DFT results

KUVO6 (P2_1/c) / r2SCAN / shear modulus μ: 19 GPa / Young's modulus E: 49 GPa
SnGe6As (P-3m1) / r2SCAN+rVV10 / shear modulus μ: 41 GPa / Young's modulus E: 100 GPa
Cu24Al7Sb (Pm-3m) / r2SCAN / shear modulus μ: 53 GPa / Young's modulus E: 143 GPa
PdPt3Pb4 (P-3m1) / r2SCAN / shear modulus μ: 32 GPa / Young's modulus E: 87 GPa
Zr2SeS3 (Imm2) / r2SCAN+rVV10 / shear modulus μ: 30 GPa / Young's modulus E: 73 GPa
Hf4MoGe3 (I4/mcm) / r2SCAN / shear modulus μ: 77 GPa / Young's modulus E: 198 GPa
LiBaCuSnS4 (I-4) / r2SCAN+rVV10 / shear modulus μ: 19 GPa / Young's modulus E: 52 GPa
Zn6Be21GeTe28 (R3) / r2SCAN / shear modulus μ: 28 GPa / Young's modulus E: 72 GPa